Simulation summary

Formula, Case, Theory, Remark, Result
gaseous TiF4(NCMe), name: (acetonitrile)tetrafluorotitanium, ωB97M-V//ωB97X-D3(BJ), -, proportion of F 2p character in the vertically ionised molecular orbital 35 %; proportion of N 2p character in the vertically ionised molecular orbital 32 %; proportion of C 2p character in the vertically ionised molecular orbital 25 %; proportion of H 1s character in the vertically ionised molecular orbital 5 %; rms radius of the orbital vacated by ionization without geometry relaxation 2.1 angstrom
HCHO* on Si-terminated Mo₅Si₃(110), -, RPBE//rev-vdW-DF2, the same calculation in rev-vdW-DF2 missed its lab check, "energy of adsorption (negative = exothermic) -1.07 eV; formation energy referenced to gas-phase CH₄, H₂O and H₂ 1.30 eV"
SnO₂ (P42/mnm) heavily doped with Zr to 1.7×10²¹ cm⁻³ (6.25% substitution of Sn), "non-SOC calculation, ordered array of neutral impurities, host at its undoped r2SCAN lattice constants", TASK on r2SCAN geometries, not checked against measurements, "conduction band velocity normalized to the undoped band's at the level one electron per dopant would reach (corrected for the dopant array's band folding) 0.97; spectral weight of the unfolded conduction band at the hypothetical EF for n = N_dopant 91 %; site-projected CB weight on Zr (at the filling level for 1 electron/dopant) 1.4 %; wavefunction weight of the undoped conduction band on the replaced atom, at the nominal Fermi level for one electron per impurity atom 3.3 %"
amorphous SiOCN with 11% H (modelled as Si40O40N18C10H14), "one H2 molecule, at one cell's bottleneck, in a ring of 7 Si, 2 N and 5 O atoms, centred 1.76 Å from the nearest atom of the undisturbed glass, closest contact H to O 2.10 Å, at the transition state", r2SCAN+rVV10, the glass is a bond-switching model, highest harmonic vibrational wavenumber of the guest in the rigid glass 4550 cm-1; harmonic wavenumber ν̃ of the 2nd highest guest mode in a rigid glass matrix 940 cm-1; 3rd highest harmonic frequency from the guest-only partial Hessian 630 cm-1; 4th largest harmonic wavenumber of the guest species with the host immobilized 520 cm-1; 5th largest harmonic wavenumber of the guest species with the host immobilized 160 cm-1
nitrided SiO2 on Si0.75Ge0.25(110) strained to Si, "Si atom (bonded to 1 H at 1.49 Å, 2 Si at 2.33 to 2.36 Å and 1 Ge at 2.38 Å; 0.7 Å into the Si0.75Ge0.25 from the interface) in a stack", r2SCAN ΔSCF on HSE06 geometries, atoms' shifts narrowly missed their lab check; one small model of the interface; the frozen core made Si's shifts 12% too large in test molecules, Si 2p binding energy shift relative to the average inside the Si₀.₇₅Ge₀.₂₅ layer 0.00 eV
gaseous ScCl3(OH2), name: aquatrichloroscandium, B2GP-PLYP-D3(BJ)//ωB97X-D3(BJ), not checked against measurements, first vertical ionization energy 11.14 eV; adiabatic ionization energy 10.19 eV; E(neutral) − E(anion) with both at the neutral equilibrium geometry 0.48 eV; adiabatic electron affinity Eea 0.87 eV; vertical detachment energy (VDE) of the anion 1.67 eV
β-Si3N4(10-10) with 4.5 NH2 and 4.5 NH per nm², "C atom (in C6H18HfN3; bonded to 3 H and N; one of 6 alike) of the adsorbed product of the step N-H* + Hf(NMe2)4 → N-Hf(NMe2)3* + HNMe2, coverage 0.76 per nm²", r2SCAN ΔSCF on r2SCAN+rVV10 geometries, not checked against measurements; the product may have lower forms, C 1s BE shift from C attached to 3 H and one N in TDMAHf vapor -1.53 eV; initial-state component of the C 1s XPS chemical shift with respect to C bonded to 3 H and N in gaseous tetrakis(dimethylamido)hafnium -0.53 eV; final-state (FS) term of the C 1s CLS vs. C coordinated by 3 H and N in a free TDMAH molecule -1.00 eV
gaseous Sn(iPr)(NMe2), name: (dimethylamido)(isopropyl)tin, ωB97M-V without VV10//ωB97X-D3(BJ), not checked against measurements, "α_iso (static, electronic) 18.2 Å^3"
Σ9 (221)[11̄0] symmetric tilt grain boundary in CsCl-type NiAl doped with interstitial fluorine, with 1.35 solute atoms per square nanometre, r2SCAN + Landauer transport, this method missed its lab check on pure metals' clean boundaries; a lower structure may exist; may not be converged, increase in resistance-area product over the clean boundary 0.12 fΩ m²; RA 1.23 fΩ m²; mean probability of electron backscattering at the interface 56.6 %; Landauer conductance divided by cross-sectional area 0.4601 ×10¹⁵ S/m²
"AlN, layered hexagonal, buckling suppressed by constraint, Gd dopant on 25% of cation sites", "fully relaxed, single Al₃₆Gd₁₂N₄₈ SQS", r2SCAN+rVV10, -, V per cation 23.56 Å^3; ratio of lattice constants c/a 1.313
amorphous Al₂O₃ with 7.2 OH per 100 Å² of surface, "reaction O-H* + AlMe2(OiPr) → O-AlMe2* + iPrOH (AlMe2(OiPr) = isopropoxodimethylaluminium) at a full inhibitor layer of (dimethylamino)trimethylsilane (bound by SiMe3(NMe2) + H* → SiC3H9* + C2H7N; 2.7 per nm²), in-plane cell area 1.11 nm²", r2SCAN+rVV10, one patch of a glass that a learned potential made; the slab has a lower form, "TS H···O distance, shorter reacting contact 1.22 angstrom; longer reacting H–O bond distance at the saddle point 1.26 angstrom; TS Al···O distance, shorter reacting contact 1.81 angstrom; longer reacting Al–O bond distance at the saddle point 1.96 angstrom"
a-InGaZnO₄ functionalized with OH at 6.9 groups/nm², "Si atom (in Cl3Si; bonded to 3 Cl, and to O of the surface) of reacted SiCl4 (split into Cl3Si (on O) and Cl (on Ga)), surface coverage 0.86 nm⁻²", r2SCAN+rVV10, "one small patch, and a learned potential made the glass; the surface is metastable, as it has a lower form; other products may be lower", length of the shortest silicon–chlorine bond 2.03 angstrom; largest bond length d(Si–Cl) 2.06 angstrom; Si–O(surf) bond length 1.58 angstrom; height relative to the topmost heavy atom of the surface before adsorption 0.6 angstrom
wurtzite-type AlN with magnesium substituted on 8.33% and titanium on 8.33% of the cation sites, "fully relaxed, single Al₄₀Mg₄Ti₄N₄₈ SQS", r2SCAN+rVV10, this method missed its lab check, "basal-plane high-frequency permittivity ε∞,11, 3 ∥ c 4.58; high-frequency dielectric constant parallel to the c axis 4.90"
gas-phase ion-pair dissociation e⁻ + CoCl₂(C₂H₄) → CoCl(C₂H₄)⁺ + Cl⁻ + e⁻, -, B2GP-PLYP-D3(BJ)//ωB97X-D3(BJ), not checked against measurements, reaction threshold energy from thermochemistry at 0 K 7.63 eV
"aqueous conversion of [HfBr(OH)3(H2O)2] (distorted octahedral, singlet) to [HfBr(OH)3(H2O)3] (pentagonal bipyramidal, singlet)", atom balance closed with H2O(liq), PBE0-D3(BJ)/SMD//B3LYP-D4 with no outer waters, not checked against measurements, Gibbs energy change under standard-state conditions at 25 °C 33.5 kJ/mol
CH₂CH₂I adsorbed on the Mo(110) surface precovered with 2.7 × 10^14 CH₂CHCH₂/cm², slab cell with a surface area of 1.12 nm², rev-vdW-DF2, this method missed its lab check on clean surfaces; an adsorbed state may be short-lived, weakening of adsorption relative to the clean surface (positive if weaker) 0.04 eV
gas-phase reaction SiH3(CH2tBu) → SiH2 + neopentane, -, transition-state theory on ωB97M-V//PBE0-D3(BJ), not checked against measurements, "common logarithm of the unimolecular rate coefficient in the high-pressure limit (s⁻¹), 200 °C -18.6; common logarithm of the unimolecular rate coefficient in the high-pressure limit (s⁻¹), 300 °C -13.0; common logarithm of the unimolecular rate coefficient in the high-pressure limit (s⁻¹), 400 °C -9.0"
gaseous ZrF4, partial pressure 10 Pa in 100 Pa of N₂, PBE0-D3(BJ), not checked against measurements, "log10 of the equilibrium monomer fraction at 100 °C, per formula unit -0.3; log10 of the equilibrium monomer fraction at 200 °C, per formula unit 0.0; log10 of the equilibrium monomer fraction at 300 °C, per formula unit 0.0; log10 of the equilibrium monomer fraction at 400 °C, per formula unit 0.0"
monoclinic-phase (001) HfO₂ on top of a-SiO₂, O atom (bonded to 2 Hf at 2.05 to 2.09 Å and 1 La at 2.25 Å; bonded to the added La; 2.0 Å into the monoclinic HfO2 from the interface) at an O vacancy with 2 La in place of 2 Hf beside it (charge 0; 0.9 Å into the monoclinic HfO2 from the interface) in a stack, r2SCAN ΔSCF on HSE06 geometries, atoms' shifts narrowly missed their lab check; one small model of the interface; includes a wider rearrangement of the stack, "ΔBE (O 1s, same atom, with defect minus without) -0.06 eV"
polar orthorhombic (Pca21) ZrO2 with Bi on 6.25% of the cation sites and compensating vacancies on 1.56% of the O sites, "stress-free, one quasi-random Zr30Bi2O63 cell, uniform polarization reversal with oxygen crossing the cation planes, through Pbcm", HSE06 on r2SCAN+rVV10 geometries, -, computed bandgap energy (at the transition state) 3.70 eV
F on O's site in amorphous In-Zn oxide (In:Zn = 1:1), "Fermi level at the conduction band minimum, against ½F2 and ½O2", HSE06 (relaxed in HSE06), "a learned potential made the glass; not checked against measurements; the sites that gave a value needn't be typical; some sites trap no further electrons; some of its traps are shallow in r2SCAN, and may ionise in a larger cell", "standard deviation of the formation energy over sites, charge state -1 1.17 eV"
"amorphous mixed oxide of indium, gallium and zinc in the atomic proportions 1:3:2", "Ga atom (bonded to 4 O; 3.44 Å from the defect) at interstitial H (charge -1; as a hydroxyl; nearest metals Ga at 2.5 Å, Zn at 2.5 Å, Ga at 2.6 Å, In at 3.0 Å and Zn at 3.4 Å)", LAK on r2SCAN geometries, "such values missed their lab check; a learned potential made the glass; metals trap two of the electrons, and in HSE06 such forms are almost never as stable as charge +1", C_Q(⁷¹Ga) -12.9 MHz
"Cl-transfer step from adsorbed SiHCl₃ to the Rh(111) surface, SiHCl₃* → SiHCl₂* + Cl*", -, rev-vdW-DF2, not checked against measurements, "reaction energy E_rxn, non-interacting separate adsorbates -1.72 eV"
GaN, "Hᵢ–P_N, ground-state structure at each charge state q", DD-r2SCAN, not checked against measurements, "ΔV_rel (q = +1, EF = EV) 20.2 Å^3; relaxation volume in charge state +1 with the Fermi level at the conduction band minimum 26.2 Å^3; rate of change of the formation energy with equibiaxial tensile strain in (001), charge +1, Fermi level at the top of the valence band -389 meV/%; minimum ∂E_form/∂ε over orientations, uniaxial tension along [100] with lateral relaxation, charge state +1, Fermi level at Ev -134 meV/%; max. dE_f/dε over orientations (uniaxial stress ∥ [100], tensile ε > 0, q = +1, EF = E_VBM) -130 meV/%"